{"formula": "triclinic Cd4Zn2SeTe5", "sg": "#1", "xc": "PBEsol", "calculated widest gap near the Fermi level [eV]": 0.399, "calculated gap between filled and empty levels [eV]": 0.399}
{"formula": "trigonal Ga4Al2P5As", "sg": "#156", "xc": "DD-RSH-CAM", "calculated widest gap near the Fermi level [eV]": 2.084, "calculated gap between filled and empty levels [eV]": 2.084}
{"formula": "monoclinic CdZn7S7Se", "sg": "#6", "xc": "r2SCAN+D3(BJ)-ATM", "calculated widest gap near the Fermi level [eV]": 1.931, "calculated gap between filled and empty levels [eV]": 1.931}
{"formula": "monoclinic Y2VO5", "sg": "#15", "case": "substitutional W on the Y site (W_Y) (6-fold site), substitution level 1/8", "xc": "SCAN+rVV10", "calculated widest gap near the Fermi level [eV]": 2.390, "calculated gap between filled and empty levels [eV]": 0.200}